DFT results

r2SCAN on HSE06 geometries gives a Cu atom occupying a Ti lattice site in rutile TiO₂ (P4₂/mnm) (charge -1, spin 1, about D2h symmetry, nucleus: O with 3 Ti at 1.95 to 1.99 Å, 4.51 Å from the atom with the most spin, mean of 2 alike) a ¹⁷O quadrupole coupling constant of 1.46 MHz and a Voronoi spin population of the atom of 0.007 electrons.
r2SCAN on HSE06 geometries gives C on O's site next to a vacancy of O in monoclinic ZrO2 (P21/c) (charge +1, spin 1/2, on the O site with 4 Zr at a mean 2.21 Å and the O site with 3 Zr at a mean 2.09 Å, about C1 symmetry, nucleus: O with 4 Zr at 2.16 to 2.27 Å, 2.62 Å from the atom with the most spin) (remark: this charge is never the stable one; the sign means little, as η is near 1) a ¹⁷O quadrupole coupling constant of 0.88 MHz.
r2SCAN on HSE06 geometries gives an O vacancy neighboring interstitial H in low quartz (SiO₂) (charge 0, spin 1/2, about C1 symmetry, nucleus: O with 2 Si at 1.61 to 1.62 Å, 3.36 Å from the atom with the most spin) (remark: this charge is never the stable one) a ¹⁷O quadrupole coupling constant of -5.16 MHz and a Voronoi spin population of the atom of 0.028 electrons.
r2SCAN on HSE06 geometries gives a Ge atom occupying an Al lattice site neighboring interstitial H in α-Al₂O₃ (charge +1, spin 1/2, about C1 symmetry, nucleus: O with 3 Al at 1.87 to 1.94 Å and 1 Ge at 2.14 Å, 2.14 Å from the atom with the most spin) (remark: this charge is never the stable one) a ¹⁷O quadrupole coupling constant of 2.22 MHz and a Voronoi spin population of the atom of 0.085 electrons.
r2SCAN on HSE06 geometries predicts that Sn on Hf's site next to a vacancy of O in monoclinic HfO2 (P21/c) (charge +1, spin 1/2, on the O site with 3 Hf at a mean 2.08 Å, about C1 symmetry, nucleus: O with 2 Hf at 2.01 to 2.07 Å and 1 Sn at 2.17 Å, 2.17 Å from the atom with the most spin) (remark: this charge is never the stable one) has a ¹⁷O quadrupole coupling constant of -2.51 MHz and a Voronoi spin population of the atom of 0.116 electrons.
r2SCAN on HSE06 geometries gives an oxygen divacancy in cubic Y₂O₃ (Ia3̄) (charge +1, spin 1/2, about C2 symmetry, nucleus: O with 4 Y at 2.24 to 2.32 Å, 4.5 Å from the atom with the most spin, mean of 2 alike) a ¹⁷O quadrupole coupling constant of -0.67 MHz and a Voronoi spin population of the atom of 0.027 electrons.
r2SCAN on HSE06 geometries predicts that a F atom occupying an O lattice site neighboring a Li atom occupying a Zn lattice site in ZnGaInO₄ (P2/m) (Ga and Zn ordered in rows, charge +1, spin 1/2, on the O site with 3 In and 1 Zn at a mean 2.12 Å, about Cs symmetry, nucleus: O with 1 Ga at 1.93 Å and 3 In at 2.20 to 2.29 Å, 2.73 Å from the atom with the most spin, mean of 2 alike) has a ¹⁷O quadrupole coupling constant of -1.83 MHz and a Voronoi spin population of the atom of 0.043 electrons.
DD-PBE0 on HSE06 geometries gives a Ge vacancy neighboring interstitial O in Ge (at the measured lattice, charge -1, spin 1/2, about Cs symmetry, nucleus: O with 2 Ge at 1.84 Å, part of the defect, 2.89 Å from the atom with the most spin) (remark: probably depends on the cell's size; sensitive to the k-mesh) a ¹⁷O quadrupole coupling constant of -8.73 MHz and a Voronoi spin population of the atom of 0.028 electrons.
r2SCAN on HSE06 geometries predicts that Cu on Ga's site in β-Ga2O3 (C2/m) (charge +1, spin 3/2, on the Ga site with 6 O at a mean 2.00 Å, about Cs symmetry, nucleus: O with 3 Ga at 1.89 to 2.04 Å, 3.24 Å from the atom with the most spin) has a ¹⁷O quadrupole coupling constant of -1.30 MHz and a Voronoi spin population of the atom of 0.335 electrons.
r2SCAN on HSE06 geometries predicts that B on Si's site in HfSiO4 (I41/amd) (charge 0, spin 1/2, about Cs symmetry, nucleus: O with 1 B at 1.63 Å and 2 Hf at 2.30 to 2.37 Å, with the most spin) has a ¹⁷O quadrupole coupling constant of -11.2 MHz and a Voronoi spin population of the atom of 0.749 electrons.
r2SCAN on HSE06 geometries gives a Ga atom occupying a Zn lattice site neighboring a Zn vacancy in ZnO (charge 0, spin 1/2, about C1 symmetry, nucleus: O with 4 Zn at 1.96 to 1.99 Å, 3.01 Å from the atom with the most spin, the higher in isotropic coupling's size of 2 such) a ¹⁷O quadrupole coupling constant of -0.60 MHz and a Voronoi spin population of the atom of 0.041 electrons.